Relaxed structures from a DFT study of interstitial Li at the As core of the 30° Shockley partial in GaAs (F-43m)

They can include metastable forms and reference structures, such as a clean host or a free molecule. Learned potentials proposed many of the starting structures, and made any amorphous part.

The defect in the dipole's cell (As288Ga288Li, net moment 1 μB), relaxed in r2SCAN:
577
Lattice="21.4436 -19.6645 0.9696 20.3312 19.6645 -0.8532 0 0 16.0337" pbc="T T T"
As 12.497 9.435 -0.367
Ga 28.727 10.235 -0.283
As 17.203 6.127 -0.196
As 24.154 6.123 -0.152
Ga 19.526 6.944 -0.153
Ga 26.461 6.94 -0.204
As 19.494 9.397 -0.164
As 26.43 9.391 -0.206
Ga 14.841 10.227 -0.24
Ga 21.813 10.212 -0.156
As 14.859 12.684 -0.206
Ga 17.262 3.672 -0.122
Ga 24.22 3.671 -0.099
As 21.814 12.666 -0.119
Ga 17.194 13.492 -0.131
Ga 24.126 13.486 -0.146
As 24.157 15.94 -0.07
Ga 15.168 0.386 0.048
Ga 22.026 0.399 0.043
As 17.254 15.946 -0.044
Ga 19.587 16.778 -0.016
As 12.905 -0.441 0.09
Ga 26.858 -2.856 0.235
Ga 12.954 -2.902 0.276
As 31.642 -3.582 0.394
Ga 10.727 -6.259 0.475
Ga 31.621 -6.062 0.492
As 10.717 -3.851 0.479
As 8.396 -6.998 0.603
Ga 6.125 -2.879 0.734
Ga 34 -2.805 0.861
As 6.21 -0.412 0.903
Ga 3.954 0.421 0.97
As 41.22 -0.424 1.104
Ga 38.933 0.411 1.163
As 4.221 2.876 1.21
As 34.161 -0.365 1.28
Ga 6.579 3.672 1.278
As 6.623 6.136 1.371
Ga 34.489 3.747 1.507
As 34.527 6.188 1.537
Ga 8.942 6.956 1.546
Li 11.367 5.255 1.611
Ga 11.326 10.265 1.616
As 11.405 2.746 1.675
As 32.19 2.995 1.675
As 13.723 6.14 1.718
Ga 29.91 6.998 1.673
As 29.893 9.437 1.696
Ga 13.77 3.628 1.796
As 27.624 6.135 1.791
Ga 16.079 6.964 1.805
As 16.003 9.412 1.784
As 22.964 9.389 1.844
Ga 18.337 10.218 1.839
Ga 25.275 10.204 1.807
As 25.266 12.653 1.841
As 9.503 -0.615 1.929
As 18.435 2.853 1.905
As 25.383 2.856 1.909
Ga 20.748 3.669 1.917
Ga 27.68 3.68 1.85
As 20.683 6.122 1.861
Ga 22.997 6.937 1.853
As 18.344 12.673 1.876
Ga 20.667 13.49 1.895
As 23.22 -0.42 2.045
As 30.042 -0.407 1.954
Ga 25.519 0.403 2.007
As 20.714 15.945 1.98
Ga 23.033 16.777 1.961
As 16.272 -0.42 2.099
Ga 11.709 0.289 2.091
Ga 18.57 0.401 2.06
As 18.73 -16.79 2.211
Ga 21.042 -15.959 2.179
As 21.042 -3.686 2.187
Ga 16.398 -2.874 2.211
Ga 23.353 -2.871 2.189
As 21.106 -13.504 2.253
Ga 16.498 -12.67 2.313
Ga 23.424 -12.683 2.264
As 16.502 -10.22 2.334
As 23.447 -10.227 2.29
Ga 18.809 -9.406 2.29
Ga 25.768 -9.41 2.332
As 18.788 -6.954 2.271
As 25.765 -6.955 2.305
Ga 14.151 -6.153 2.347
Ga 21.098 -6.138 2.255
As 14.103 -3.699 2.291
As 28.05 -3.676 2.282
Ga 30.371 -2.819 2.319
Ga 28.088 -6.131 2.376
Ga 32.169 0.655 2.377
As 30.446 -10.243 2.48
Ga 11.877 -9.436 2.464
As 11.859 -6.995 2.49
As 32.793 -6.927 2.534
Ga 9.546 -2.969 2.462
Ga 7.237 -6.196 2.625
As 7.25 -3.758 2.69
Ga 35.137 -6.145 2.757
As 35.191 -3.69 2.844
Ga 37.548 -2.889 2.939
Ga 7.517 0.386 2.897
As 2.838 -0.422 2.974
Ga 0.555 0.417 3.034
As 37.788 -0.436 3.149
Ga 35.506 0.366 3.245
As 7.766 2.829 3.292
As 35.616 2.854 3.461
Ga 10.134 3.536 3.638
As 10.136 6.079 3.631
Ga 33.38 6.99 3.56
As 12.495 9.422 3.649
Ga 31.084 3.848 3.69
As 31.051 6.261 3.68
Ga 12.508 6.959 3.729
Ga 28.739 10.223 3.722
As 28.842 2.861 3.842
As 17.198 6.121 3.834
Ga 26.467 6.948 3.801
As 19.493 9.394 3.846
As 26.434 9.397 3.8
Ga 14.834 10.228 3.782
As 14.849 12.688 3.807
As 14.934 2.84 3.852
As 21.918 2.852 3.931
Ga 17.26 3.664 3.891
Ga 24.221 3.67 3.908
As 24.161 6.124 3.855
Ga 19.523 6.941 3.859
Ga 21.813 10.211 3.853
As 21.817 12.666 3.888
Ga 17.184 13.492 3.884
Ga 24.132 13.486 3.862
As 24.173 15.943 3.94
Ga 22.06 0.401 4.038
Ga 28.913 0.382 3.979
As 17.235 15.946 3.976
Ga 19.565 16.776 3.997
As 19.766 -0.419 4.056
As 26.628 -0.421 4.054
Ga 15.073 0.387 4.088
As 22.184 -16.784 4.177
Ga 17.578 -15.965 4.232
Ga 24.512 -15.956 4.189
As 17.575 -3.692 4.21
As 24.53 -3.691 4.217
Ga 19.876 -2.871 4.18
As 12.761 -0.448 4.198
As 17.639 -13.507 4.299
As 24.581 -13.499 4.271
Ga 19.949 -12.684 4.265
Ga 26.908 -12.68 4.336
As 19.965 -10.228 4.291
Ga 15.348 -9.412 4.349
Ga 22.279 -9.41 4.29
As 15.327 -6.964 4.334
As 22.265 -6.956 4.269
Ga 17.629 -6.144 4.277
Ga 24.583 -6.143 4.293
Ga 12.94 -2.901 4.301
Ga 26.846 -2.864 4.251
As 13.049 -10.241 4.435
As 26.945 -10.22 4.352
As 29.296 -6.928 4.407
As 31.658 -3.58 4.398
Ga 29.274 -9.399 4.459
Ga 10.683 -6.159 4.497
Ga 31.627 -6.061 4.5
As 10.645 -3.695 4.514
As 8.389 -6.998 4.61
Ga 6.16 -2.908 4.737
Ga 34.039 -2.843 4.854
As 6.341 -0.442 4.888
Ga 32.254 0.65 4.86
Ga 4.045 0.414 4.969
As 41.154 -0.423 5.13
Ga 38.866 0.414 5.204
As 4.235 2.875 5.214
As 34.376 -0.431 5.275
Ga 6.582 3.681 5.284
As 6.63 6.143 5.378
Ga 34.51 3.751 5.484
As 34.536 6.19 5.542
As 32.227 2.974 5.639
Ga 8.95 6.954 5.608
Ga 11.328 10.266 5.63
As 11.382 2.773 5.716
As 13.683 6.108 5.741
Ga 29.905 7.003 5.712
As 29.892 9.438 5.717
Ga 13.719 3.64 5.813
Ga 27.671 3.683 5.828
As 27.619 6.137 5.8
Ga 16.015 6.941 5.818
As 16 9.397 5.792
Ga 18.33 10.21 5.847
Ga 25.274 10.197 5.816
As 30.242 -0.35 5.948
As 18.442 2.854 5.914
As 25.376 2.855 5.918
Ga 20.753 3.67 5.925
As 20.686 6.122 5.869
Ga 22.999 6.935 5.858
As 22.963 9.387 5.852
As 25.26 12.646 5.854
As 18.344 12.665 5.881
Ga 20.665 13.486 5.9
Ga 18.604 0.403 6.039
Ga 25.483 0.402 6.044
As 20.713 15.941 5.98
Ga 23.028 16.778 5.96
As 16.319 -0.428 6.06
As 23.195 -0.423 6.069
As 18.714 -16.787 6.223
Ga 21.03 -15.957 6.191
As 21.04 -3.688 6.199
Ga 16.415 -2.882 6.208
Ga 23.35 -2.873 6.201
Ga 11.612 0.358 6.249
As 21.1 -13.501 6.263
Ga 16.504 -12.668 6.318
Ga 23.418 -12.676 6.274
As 16.505 -10.22 6.345
As 23.447 -10.221 6.298
Ga 18.811 -9.406 6.301
Ga 25.771 -9.403 6.345
As 18.789 -6.955 6.284
As 25.773 -6.946 6.313
Ga 14.166 -6.17 6.345
Ga 21.098 -6.14 6.267
As 14.127 -3.719 6.282
As 28.073 -3.656 6.287
Ga 30.399 -2.781 6.317
Ga 11.882 -9.455 6.446
As 11.873 -7.019 6.444
Ga 28.099 -6.116 6.383
As 30.448 -10.244 6.489
As 32.789 -6.926 6.545
Ga 7.233 -6.216 6.639
Ga 9.528 -3.02 6.621
As 7.226 -3.778 6.725
Ga 35.131 -6.143 6.778
As 35.174 -3.686 6.879
As 2.841 -0.419 6.94
Ga 37.526 -2.876 6.96
Ga 0.561 0.42 7.008
Ga 7.335 0.421 6.976
As 37.702 -0.418 7.202
As 9.508 -0.625 7.25
Ga 35.409 0.444 7.335
As 7.749 2.846 7.302
As 35.598 2.901 7.482
Ga 10.137 3.592 7.631
As 10.155 6.078 7.609
Ga 33.375 6.985 7.568
Ga 31.085 3.727 7.676
As 31.071 6.178 7.679
Ga 12.487 6.94 7.709
As 12.495 9.411 7.656
Ga 28.728 10.222 7.734
As 14.949 2.848 7.846
As 28.813 2.884 7.84
As 17.2 6.131 7.833
Ga 26.461 6.937 7.813
As 26.43 9.387 7.81
Ga 14.832 10.22 7.785
As 14.855 12.679 7.812
Ga 28.998 0.441 7.912
As 21.916 2.851 7.943
Ga 17.263 3.679 7.894
Ga 24.221 3.671 7.918
As 24.155 6.122 7.865
Ga 19.521 6.943 7.865
As 19.492 9.395 7.854
Ga 21.811 10.209 7.861
As 21.808 12.662 7.898
Ga 17.189 13.489 7.887
Ga 24.12 13.477 7.871
As 24.138 15.931 7.948
As 26.698 -0.409 8.032
As 17.248 15.943 7.973
Ga 19.578 16.777 8.003
As 12.968 -0.465 8.133
As 19.739 -0.418 8.075
Ga 15.214 0.405 8.059
Ga 22.035 0.399 8.058
As 22.185 -16.783 8.179
Ga 17.577 -15.959 8.249
Ga 24.513 -15.954 8.191
As 17.569 -3.692 8.224
As 24.539 -3.683 8.224
Ga 19.87 -2.87 8.191
As 17.637 -13.502 8.311
As 24.58 -13.498 8.275
Ga 19.947 -12.682 8.277
Ga 26.909 -12.687 8.346
As 19.967 -10.226 8.301
Ga 22.281 -9.407 8.3
As 15.32 -6.968 8.349
As 22.27 -6.953 8.278
Ga 17.623 -6.145 8.288
Ga 24.588 -6.137 8.301
Ga 12.989 -2.928 8.298
Ga 26.858 -2.856 8.251
As 13.035 -10.235 8.447
As 26.946 -10.224 8.361
Ga 15.341 -9.418 8.36
As 29.292 -6.929 8.416
As 31.642 -3.581 8.41
Ga 29.275 -9.4 8.469
Ga 10.735 -6.311 8.487
Ga 31.621 -6.06 8.511
As 10.758 -3.902 8.492
As 8.396 -7.01 8.618
Ga 6.104 -2.906 8.748
Ga 33.999 -2.804 8.879
As 6.137 -0.432 8.909
Ga 3.898 0.438 8.996
As 41.203 -0.425 9.125
Ga 38.921 0.413 9.182
As 4.215 2.883 9.228
As 34.162 -0.364 9.298
Ga 6.577 3.681 9.298
As 6.632 6.143 9.391
Ga 34.489 3.746 9.526
As 34.527 6.186 9.557
Ga 8.972 6.938 9.568
Ga 11.325 10.263 9.63
As 11.427 2.805 9.689
As 32.189 2.995 9.693
As 13.692 6.13 9.731
Ga 29.91 6.995 9.691
As 29.894 9.433 9.714
As 9.584 -0.629 9.793
Ga 13.742 3.671 9.808
As 27.624 6.134 9.809
Ga 16.021 6.949 9.819
As 16.004 9.404 9.8
Ga 25.277 10.203 9.824
As 18.437 2.856 9.922
As 25.383 2.856 9.927
Ga 20.749 3.672 9.934
Ga 27.68 3.678 9.867
As 20.685 6.124 9.877
Ga 22.998 6.938 9.87
As 22.966 9.39 9.861
Ga 18.331 10.216 9.855
As 18.342 12.671 9.893
As 25.268 12.653 9.856
Ga 20.663 13.488 9.913
As 30.041 -0.406 9.971
Ga 25.52 0.403 10.026
As 20.708 15.942 9.997
Ga 23.024 16.773 9.98
As 16.3 -0.42 10.108
As 23.22 -0.42 10.064
Ga 11.772 0.384 10.065
Ga 18.59 0.406 10.073
As 18.725 -16.789 10.229
Ga 21.036 -15.957 10.197
As 21.044 -3.686 10.206
Ga 16.415 -2.875 10.226
Ga 23.354 -2.87 10.207
As 21.102 -13.502 10.271
Ga 16.498 -12.671 10.331
Ga 23.419 -12.681 10.283
As 23.445 -10.225 10.308
Ga 18.81 -9.407 10.309
As 18.79 -6.955 10.291
As 25.764 -6.953 10.323
Ga 21.1 -6.138 10.274
As 14.127 -3.715 10.312
As 28.05 -3.675 10.299
Ga 30.37 -2.817 10.336
As 16.503 -10.222 10.354
Ga 25.767 -9.408 10.351
Ga 14.163 -6.167 10.362
Ga 28.088 -6.129 10.393
Ga 9.565 -3.019 10.428
Ga 32.169 0.655 10.395
As 30.446 -10.251 10.496
Ga 11.883 -9.453 10.48
As 11.873 -7.016 10.504
As 32.792 -6.928 10.55
Ga 7.242 -6.2 10.639
As 7.255 -3.757 10.697
Ga 35.135 -6.145 10.774
Ga 7.497 0.396 10.797
As 35.189 -3.689 10.861
Ga 37.546 -2.888 10.958
As 2.813 -0.426 10.996
Ga 0.535 0.42 11.055
As 37.785 -0.436 11.171
Ga 35.504 0.366 11.266
As 7.797 2.82 11.285
As 35.615 2.854 11.48
Ga 10.168 3.587 11.613
As 10.168 6.075 11.594
Ga 33.38 6.991 11.581
Ga 31.084 3.848 11.708
As 31.051 6.262 11.699
Ga 12.493 6.943 11.701
As 12.497 9.414 11.659
Ga 28.74 10.227 11.739
As 17.198 6.128 11.836
Ga 26.468 6.949 11.818
As 26.435 9.399 11.817
Ga 14.831 10.228 11.789
As 14.849 12.688 11.822
As 14.935 2.853 11.853
As 21.918 2.853 11.948
As 28.841 2.862 11.86
Ga 17.257 3.673 11.905
Ga 24.221 3.671 11.925
As 24.162 6.125 11.871
Ga 19.52 6.942 11.872
As 19.495 9.396 11.86
Ga 21.814 10.213 11.869
As 21.821 12.668 11.904
Ga 17.184 13.492 11.9
Ga 24.136 13.488 11.878
As 24.181 15.945 11.95
Ga 28.912 0.382 11.997
As 17.236 15.946 11.994
Ga 19.566 16.776 12.017
As 12.793 -0.444 12.148
As 19.765 -0.417 12.079
As 26.627 -0.42 12.073
Ga 15.091 0.403 12.077
Ga 22.059 0.402 12.058
As 22.179 -16.783 12.193
Ga 24.508 -15.954 12.207
As 17.577 -3.691 12.232
As 24.53 -3.69 12.236
Ga 19.877 -2.869 12.2
Ga 17.576 -15.964 12.252
As 17.638 -13.506 12.319
As 24.578 -13.498 12.288
Ga 19.947 -12.684 12.285
Ga 26.907 -12.683 12.349
As 19.964 -10.227 12.311
Ga 22.278 -9.409 12.308
As 22.264 -6.955 12.288
Ga 17.629 -6.143 12.295
Ga 24.582 -6.142 12.312
Ga 12.947 -2.897 12.3
Ga 26.846 -2.863 12.269
As 26.946 -10.221 12.368
Ga 15.349 -9.412 12.369
As 15.328 -6.964 12.358
As 29.295 -6.927 12.423
As 31.658 -3.579 12.415
As 13.05 -10.24 12.46
Ga 29.276 -9.397 12.468
Ga 10.688 -6.162 12.493
Ga 31.626 -6.059 12.513
As 10.656 -3.699 12.496
As 8.392 -6.993 12.627
Ga 6.168 -2.9 12.749
As 6.377 -0.436 12.846
Ga 34.039 -2.842 12.872
Ga 32.253 0.651 12.878
Ga 4.068 0.41 12.955
As 41.153 -0.424 13.155
Ga 38.866 0.414 13.225
As 4.241 2.87 13.223
As 34.375 -0.431 13.295
Ga 6.592 3.662 13.281
As 6.632 6.131 13.385
Ga 34.51 3.752 13.504
Ga 8.954 6.956 13.516
As 34.535 6.191 13.563
Ga 11.327 10.27 13.628
As 11.403 2.793 13.691
As 32.227 2.975 13.657
As 13.695 6.119 13.726
Ga 29.905 7.009 13.729
As 29.891 9.444 13.736
Ga 13.727 3.654 13.819
Ga 27.671 3.685 13.846
As 27.619 6.14 13.817
Ga 16.023 6.949 13.82
As 16.006 9.404 13.803
Ga 25.275 10.203 13.833
As 18.439 2.856 13.927
As 25.376 2.856 13.936
Ga 20.751 3.67 13.942
As 20.686 6.123 13.883
Ga 22.999 6.937 13.875
As 22.965 9.389 13.869
Ga 18.335 10.215 13.861
As 18.348 12.669 13.897
As 25.265 12.652 13.87
Ga 20.671 13.49 13.917
As 30.241 -0.35 13.966
As 20.723 15.944 13.996
Ga 23.043 16.78 13.976
As 16.297 -0.421 14.077
As 23.193 -0.422 14.09
Ga 11.596 0.364 14.139
Ga 18.588 0.404 14.058
Ga 25.482 0.403 14.063
As 18.715 -16.788 14.241
Ga 21.031 -15.957 14.21
As 21.038 -3.687 14.22
Ga 16.403 -2.875 14.222
Ga 23.348 -2.872 14.22
As 21.1 -13.501 14.281
Ga 16.503 -12.666 14.338
Ga 23.418 -12.677 14.292
As 23.448 -10.221 14.316
Ga 18.81 -9.404 14.32
As 18.786 -6.953 14.304
As 25.773 -6.946 14.33
Ga 21.096 -6.139 14.285
As 14.112 -3.705 14.301
As 28.073 -3.656 14.304
Ga 30.399 -2.781 14.334
As 16.503 -10.217 14.366
Ga 25.771 -9.403 14.359
Ga 14.157 -6.157 14.361
Ga 28.099 -6.116 14.398
As 30.448 -10.242 14.502
Ga 11.877 -9.437 14.465
As 11.862 -6.997 14.464
As 32.789 -6.923 14.559
Ga 9.535 -2.973 14.583
Ga 7.236 -6.198 14.656
As 7.239 -3.761 14.736
Ga 35.132 -6.142 14.792
As 35.176 -3.685 14.896
As 2.876 -0.418 14.946
Ga 37.528 -2.877 14.977
Ga 0.588 0.417 15.02
Ga 7.403 0.391 14.95
As 9.578 -0.604 15.054
As 37.704 -0.418 15.223
As 7.741 2.831 15.31
Ga 35.41 0.444 15.353
As 35.6 2.901 15.499
Ga 10.115 3.556 15.589
As 10.142 6.092 15.583
Ga 33.373 6.993 15.586
Ga 31.085 3.729 15.693
As 31.07 6.181 15.696
Ga 12.517 6.979 15.671
Ga 28.998 0.442 15.929
As 14.949 2.839 15.851
As 28.813 2.886 15.857
As 26.699 -0.409 16.049
As 21.914 2.851 15.959
As 19.726 -0.417 16.094
As 22.194 -16.785 16.194
Ga 24.523 -15.96 16.206
As 17.558 -3.686 16.241
As 24.539 -3.683 16.241
Ga 19.861 -2.869 16.209
Ga 17.578 -15.959 16.266
As 17.638 -13.502 16.329
As 24.584 -13.502 16.289
Ga 19.948 -12.682 16.294
As 19.968 -10.226 16.318
Ga 22.282 -9.407 16.317
As 22.27 -6.953 16.295
Ga 17.616 -6.139 16.305
Ga 24.588 -6.137 16.317
Ga 26.913 -12.691 16.352
As 26.946 -10.228 16.374
Ga 15.337 -9.409 16.377
As 15.311 -6.958 16.367
As 29.292 -6.93 16.432
As 13.03 -10.223 16.465
Ga 29.273 -9.401 16.479
